First-principles data

With r2SCAN meta-GGA, we obtain for Nd2MgPtO6 (space group P21/c) (remark: 4f moments left out) a magnetic moment of 0.00 μB per atom.

With r2SCAN meta-GGA, we obtain for AgBi2MgO6 (space group R3) (remark: the magnetic order is undecided) a magnetic moment of 0.08 μB per atom.

With r²SCAN+rVV10, we obtain for BiInTe (space group R-3m) a magnetic moment of 0.00 μB per atom.

Calculations on wurtzite aluminium phosphide (space group P63mc) with r2SCAN meta-GGA yield a magnetic moment of 0.00 μB per atom.

With r2SCAN meta-GGA, we obtain for BaBe2B2N4 (space group Amm2) a magnetic moment of 0.00 μB per atom.

With r2SCAN meta-GGA, we obtain for La3Lu (space group I4/mmm) a magnetic moment of 0.00 μB per atom.

With r²SCAN+rVV10, we obtain for Na2RhH3 (space group Immm) a magnetic moment of 0.00 μB per atom.

With r2SCAN meta-GGA, we obtain for CeFeSi2 (space group P21/m) a magnetic moment of 0.00 μB per atom.